{"formula": "Pb4Cd2Se5Te", "sg": "P-3m1", "case": "under biaxial strain of +0.75% in the (0001) plane", "xc": "HSE", "V/N [Å3/atom]": 28.2}
{"formula": "RuSn2", "sg": "I4/mcm", "case": "+0.8% biaxial strain in the (100) plane", "xc": "r²SCAN", "remark": "without LO-TO splitting", "highest Γ-point phonon frequency [1/cm]": 223}
{"formula": "BaSr2CaSe4", "sg": "P2/m", "case": "under uniaxial strain of -3% in the [100] direction", "xc": "AM05", "V/N [Å3/atom]": 30.1}
{"formula": "Cu2CoCrO4", "sg": "C2/m", "case": "+2.4% biaxial strain in the (001) plane", "xc": "GGA-PBEsol", "unit-cell edge length a [Å]": 5.008, "cell length b [Å]": 2.956, "lattice parameter c [Å]": 11.20, "crystallographic density Dx [g cm⁻³]": 6.048, "⟨dNN⟩ [Å]": 1.855, "shortest bond length from O to its first coordination sphere [Å]": 1.820}
{"formula": "Ni2AuCu", "sg": "Cmmm", "xc": "GGA-PBEsol", "remark": "without LO-TO splitting", "highest Γ-point phonon frequency [1/cm]": 274}
{"formula": "LiCu2SbS4", "sg": "I-42m", "case": "fixed LiCu2BiS4 cell", "xc": "HSE", "calculated Eg^dir [eV]": 1.412}
{"formula": "Ti6HfAl", "sg": "P-6m2", "case": "-0.5% biaxial strain in the (0001) plane", "xc": "WC", "near-Fermi-level density of states (DOS, window half-width ≈ 0.2 eV) [states/eV per atom]": 0.926}
{"formula": "TaRh5", "sg": "Cmmm", "xc": "MACE-MPA-0 (machine-learned potential)", "lowest optical-branch frequency at the BZ center (negative for an imaginary mode) [1/cm]": 103.7}
{"formula": "ScSbNi2O6", "sg": "R3", "case": "under biaxial strain of -1% in the (11-20) plane", "xc": "HSE", "remark": "not the ground state", "calculated band-gap energy [eV]": 4.25}
{"formula": "SrAg2Te2", "sg": "P-3m1", "xc": "GGA-PBEsol", "formation energy per atom [eV/atom]": -0.71}
{"formula": "YPt2Cu3", "sg": "Imm2", "xc": "HSE", "near-Fermi-level density of states (DOS, window half-width ≈ 0.2 eV) [states/eV per atom]": 0.188}
{"formula": "K5CuSb2", "sg": "R-3m", "xc": "GW (G0W0@PBE)", "calculated Eg^dir [eV]": 1.636}